DFT results

| Formula | Space group | Case | Theory | Remark | Result |
|---|---|---|---|---|---|
| VMoN₂ | P-6m2 | +1% biaxial strain parallel to (0001) | PBEsol | - | lowest optical phonon at the zone centre (negative if imaginary) 148.8 cm⁻¹ |
| MgZnSe₂ | R3m | - | PBE | - | lowest optical phonon at the zone centre (negative if imaginary) 53.80 cm⁻¹ |
| Mg₃Zn₂CdO₆ | P31m | - | PBEsol+U | - | lowest optical phonon at the zone centre (negative if imaginary) 111.5 cm⁻¹ |
| BiSbO₄ | Cmmm | +1.6% biaxial strain parallel to (001) | PBEsol | - | mean electron mass 0.71 m_e |
| wurtzite AlP | - | - | MACE-MPA-0 (machine-learned potential) | - | shear modulus (Hill average) 43.05 GPa; Young's modulus (Hill average) 111.7 GPa; elastic constant C11 152.6 GPa; elastic constant C12 69.26 GPa; elastic constant C13 50.73 GPa; elastic constant C33 180.6 GPa |
| Bi | P4/nmm | under 1 GPa pressure | PBEsol | doubtful | mean Fermi velocity 13.55 10⁵ m/s |
| In₄Al₂P₅Sb | Pm | -4.5% axial strain in the [001] direction | SCAN | doubtful: it includes the strain energy of another functional's geometry | energy relative to the unstrained cell 19.93 meV/atom |
| Sn2Si3Ge5 | I-4m2 | -2.4% biaxial strain in the (001) plane | vdW-DF | - | mean in-plane stress, positive in tension -2.682 GPa |